- freestanding (011)-oriented monoclinic Hf0.5Zr0.5O2 (P21/c) thin film with a thickness of 8 cation layers, hafnium and zirconium occupying alternate planes, 1 HF added to each face of the 38 Å² cell: r2SCAN+rVV10 (remark: not checked against measurements; sensitive to the arrangement of H; the k-mesh can miss a band edge) ionization energy of the surface with the higher vacuum level 7.64 eV, ionisation energy on the lower-vacuum-level side 7.58 eV, electron affinity χ on the side with the higher vacuum level 3.25 eV, depth of the conduction band minimum below the lower of the two surface vacuum levels 3.19 eV, calculated E_gap (counting any surface states) 4.39 eV